[r²SCAN+D3(BJ)] Hf2NbSnS8 [P2/m, #10]: atomic volume = 21.8 Å³/atom
[PET-MAD-S 1.6 (machine-learned potential)] BaAgBiTe3 [P21/m]: atomic volume = 34.9 Å³/atom
[DFT-r2SCAN] AuAgIn2 [P3m1, #156], at 4 GPa: mean density of states in a window of roughly ±0.2 eV centred on E_F = 0.315 states/eV per atom
[DFT-r2SCAN] ordered ScAs0.75P0.25 [Pm-3m, #221]: ΔE_f = -1.63 eV per atom
[DFT-PBEsol] CrNi2Te4 [C2/m, #12]: ρ_calc = 8.004 g/cm^3, mean nearest-neighbour distance = 2.574 Å, unit cell dimension a = 12.62 Å, length of lattice vector b = 3.878 Å, unit-cell parameter c = 6.677 Å, lattice parameter β (conventional cell) = 120.3 °
[PET-MAD-S 1.6 (machine-learned potential)] NbRu4Al3 [Cmmm]: isotropic shear modulus μ (Hill approximation) = 113.0 GPa, Young's modulus (Voigt–Reuss–Hill average) = 285.9 GPa, Voigt-Reuss-Hill Poisson ratio ν_VRH = 0.265, longitudinal acoustic velocity (polycrystalline average) = 6.406 km/s, transverse wave speed c_T in a polycrystalline solid = 3.624 km/s, Debye temperature (elastic) = 498.5 K
[DFT-HSE06] MgScIr4 [F-43m, #216]: atomic volume = 16.3 Å³/atom
[PET-OMat-S (machine-learned potential)] Y4LuP5 [I4/m, #87], +1% biaxial strain in the (001) plane: atomic volume = 22.9 Å³/atom
[MS-PBEl] Mn4Fe7RhSi4 [P-43m, #215]: calculated bandgap energy = 0.00 eV
[DFT-r2SCAN] Sr2MnTaO6 [Fm-3m, #225]: mean density of states in a window of roughly ±0.2 eV centred on E_F = 0.164 states/eV per atom, DOS spin polarization near E_F = 100 %, maximum spin magnetic moment on a single atom = 3.722 μB
[DFT (LDA)] La2Pt3Zn3 [Amm2, #38]: mean density of states in a window of roughly ±0.2 eV centred on E_F = 0.559 states/eV per atom
[WC] Y3IrAl3SnGe [P-6, #174]: mean density of states in a window of roughly ±0.2 eV centred on E_F = 0.264 states/eV per atom